| formula | symmetry | functional | remark | formation energy [eV/atom] |
|---|---|---|---|---|
| Pb2ZrTiO6 | No. 25 | r2SCAN | doubtful: it includes the strain energy of another functional's geometry | -2.68 |
| SnCu3Hf4O12 | No. 204 | PBEsol | - | -2.42 |